Simulation summary

Y diffusion along the (10-12)[1-210] symmetric tilt grain boundary in hcp Ru
functional: RPBE
remark: the same calculation in r2SCAN missed its lab check
excess energy of Y on a substitutional site over the most favorable Y configuration there: 0.00 eV
substitutional yttrium–ruthenium vacancy pair energy relative to the most stable yttrium state there: 0.86 eV